DFT results

DFT (LDA) run on YTaS4 (P2/c, No. 13) finished: volume = 20.5 Å³ per atom